First-principles data

crystal	system	theory	remark	energy of the unreacted molecule adjacent to the bond vs. the isolated molecule and guest-free glass [eV]
amorphous La2Si2O7	reaction Si-O + HF → Si-F + H-O of one molecule with one Si-O bond, at one 1.61 Å bond picked for a low transition state, with the attacked Si bonded to 4 O, and the leaving O to 1 Si and 2 La at angles of 121° and 125° to the bond	rev-vdW-DF2 on r2SCAN+rVV10 geometries	not checked against measurements; a learned potential made the glass; other bonds change too; the search is unsure in glasses with a metal	-0.47
hydrogenated amorphous silicon carbide (SiC:H) with 42% H (modelled as Si40C44H60)	reaction Si-Si + CH3OH → Si-OCH3 + H-Si of one molecule with one Si-Si bond, at one 2.39 Å bond picked for a low transition state, with the attacked Si bonded to 2 C and 2 Si, and the leaving Si to 1 H, 2 C and 1 Si at angles of 98°, 116° and 116° to the bond	r2SCAN on r2SCAN+rVV10 geometries	not checked against measurements; the glass is a bond-switching model	0.56
porous OSG (SiCOH) with CH3/Si = 2/3 (Si27C18O45H54 cell)	reaction Si-O + CH3OH → Si-OCH3 + H-O of one molecule with one Si-O bond, at one 1.61 Å bond picked for a low transition state, with the attacked Si bonded to 4 O, and the leaving O to 2 Si at an angle of 148° to the bond	r2SCAN+rVV10	not checked against measurements; the glass is a bond-switching model	-0.36
amorphous WO3	reaction W-O + NH3 → W-NH2 + H-O of one molecule with one W-O bond, at one 1.69 Å bond picked as typical, with the attacked W bonded to 6 O, and the leaving O to 1 W	r2SCAN+rVV10	not checked against measurements; a learned potential made the glass; other bonds change too; its cells are open ones, with large voids; the search is unsure in glasses with a metal	-1.35
amorphous GeSe	reaction Ge-Ge + HF → Ge-F + H-Ge of one molecule with one Ge-Ge bond, at one 2.5 Å bond picked for a low product, with the attacked Ge bonded to 3 Se and 1 Ge, and the leaving Ge to 4 Ge at angles of 82°, 107° and 112° to the bond	PBE0-D3(BJ) on r2SCAN+rVV10 geometries	not checked against measurements; a learned potential made the glass	0.15
amorphous phase of ZrSiO4	reaction Zr-O + NH3 → Zr-NH2 + H-O of one molecule with one Zr-O bond, at one 1.98 Å bond picked for a low transition state, with the attacked Zr bonded to 6 O, and the leaving O to 2 Zr at an angle of 103° to the bond	PBE0-D3(BJ) on r2SCAN+rVV10 geometries	not checked against measurements; a learned potential made the glass; other bonds change too; the search is unsure in glasses with a metal	-1.24
amorphous silicon oxycarbide with 9% C and no H (modelled as Si42C10O64)	reaction Si-O + HBr → Si-Br + H-O of one molecule with one Si-O bond, at one 1.67 Å bond picked for a low product, with the attacked Si bonded to 4 O, and the leaving O to 2 Si at an angle of 133° to the bond	r2SCAN on r2SCAN+rVV10 geometries	not checked against measurements; the glass is a bond-switching model	-0.26
amorphous phase of GeS2	reaction Ge-S + HCl → Ge-Cl + H-S of one molecule with one Ge-S bond, at one 2.35 Å bond picked for a low transition state, with the attacked Ge bonded to 2 S, and the leaving S to 2 Ge at an angle of 83° to the bond	r2SCAN+rVV10	not checked against measurements; a learned potential made the glass	-0.16
amorphous phase of In2O3	reaction In-O + H2 → In-H + H-O of one molecule with one In-O bond, at one 2.13 Å bond picked for a low transition state, with the attacked In bonded to 5 O, and the leaving O to 4 In at angles of 102°, 112° and 141° to the bond	PBE0-D3(BJ) on r2SCAN+rVV10 geometries	not checked against measurements; a learned potential made the glass; other bonds change too; the search is unsure in glasses with a metal; includes a lasting rearrangement of the glass	0.59
borosilicate glass (Si30B8O72 model, Si:B = 15:4)	reaction B-O + HCl → B-Cl + H-O of one molecule with one B-O bond, at one 1.37 Å bond picked for a low product, with the attacked B bonded to 3 O, and the leaving O to 2 B at an angle of 130° to the bond	rev-vdW-DF2 on r2SCAN+rVV10 geometries	not checked against measurements; the glass is a bond-switching model	-0.44
amorphous GeSe2	reaction Ge-Se + HBr → Ge-Br + H-Se of one molecule with one Ge-Se bond, at one 2.65 Å bond picked as typical, with the attacked Ge bonded to 3 Se, and the leaving Se to 3 Ge at angles of 97° and 105° to the bond	PBE0-D3(BJ) on r2SCAN+rVV10 geometries	not checked against measurements; a learned potential made the glass	0.00
amorphous Si4O5N2	reaction Si-N + HBr → Si-Br + H-N of one molecule with one Si-N bond, at one 1.73 Å bond picked as typical, with the attacked Si bonded to 2 O and 2 N, and the leaving N to 3 Si at angles of 123° and 125° to the bond	rev-vdW-DF2 on r2SCAN+rVV10 geometries	not checked against measurements; a learned potential made the glass	0.93